First-principles data

a-Al2O3-SiO2 (molar ratio 68.1:31.9) by r2SCAN+rVV10 (remark: a learned potential made the glass) -> electronic dielectric constant 2.70, static dielectric constant ε_0 8.06
amorphous As30Ge30Te28Se12 by r2SCAN+rVV10 (remark: a learned potential made the glass) -> electronic dielectric constant 14.2, static dielectric constant ε_0 19.9